First-principles data

Formula, Space group, System, Theory, Calculated lowest direct band-gap energy E_dir [eV]
AgSbSe, Pnma, +0.8% uniaxial deformation along [001], HSE06 hybrid DFT, 0.680